PET-MAD-S 1.6 (machine-learned potential) gives ordered InP0.75Sb0.25 (R3m) an elastic stiffness coefficient c44 of 23.84 GPa, a νH of 0.302, a Vickers hardness (empirical model) of 3.979 GPa, an isotropic aggregate VP of 4.301 km/s, a shear sound speed (polycrystalline) of 2.289 km/s and an elastic-constant Debye temperature TD of 251.3 K.